Formula  System  Theory  Remark  log₁₀ of the net reaction rate per surface site (s⁻¹) at 150 °C, side reactions ignored  log₁₀ of the net reaction rate per surface site (s⁻¹) at 250 °C, side reactions ignored  log₁₀ of the net reaction rate per surface site (s⁻¹) at 350 °C, side reactions ignored  log₁₀ of the net reaction rate per surface site (s⁻¹) at 450 °C, side reactions ignored
amorphous Si3N4 with 4.3 NH2 and 4.3 NH per nm², carrying the product of N-H* + Ru(C6H6)(chd) → N-Ru(C6H6)(chd·H)*  reaction Ru(C6H6)(chd·H)* + H2 → RuH(C6H6)* + chd·H2, 1.16 nm² cell, gas at 10 Pa  transition-state theory on HSE06-D3(BJ)//r²SCAN+rVV10  not checked against measurements; a lower path may exist; a spin crossing wasn't calculated; its edge-sharing tetrahedra may be unusually reactive; one patch of a glass that a learned potential made; other bonds change too; the precursor's own reaction is doubtful; the product can fall back, so it assumes a further step that takes 1 s; the slab has a lower form; with estimated vibrations  -4.6  -5.6  -3.9  -2.3